First-principles data

Cs3AsSe3 in P213 by r2SCAN+rVV10 -> calculated energy gap 2.30 eV
triclinic Sr16Ca7AlNbW7O48 in P1, No. 1 by r2SCANh -> calculated energy gap 4.16 eV
monoclinic Mn16O48ICl15 in Pm, No. 6 by HSE06+D3 -> calculated energy gap 2.11 eV
PmCdF5 in P-1 by r2SCAN+rVV10 (remark: 4f levels left out) -> calculated energy gap 4.70 eV